Calculated properties

Q: What does rev-vdW-DF2 give for Ir on one Si site 0.6 Å below the Si-terminated hexagonal MoSi2(10-11) surface (remark: this method missed its lab check on pure metals)?
A: The substitution energy (Ir taken from solid Ir, Si returned to solid Si) is 1.09 eV and the segregation energy (from the like site 4.5 Å deep, negative if this site is favored) is -0.66 eV.

Q: What does RPBE on rescaled rev-vdW-DF2 geometries give for Pd in place of one Si atom 5.4 Å below the Sc-terminated ScSi(010) surface (axes c < a < b) (remark: the same calculation in rev-vdW-DF2 missed its lab check on pure metals; run without spin, though it may be magnetic)?
A: The substitution energy (Pd taken from solid Pd, Si returned to solid Si) is 0.37 eV.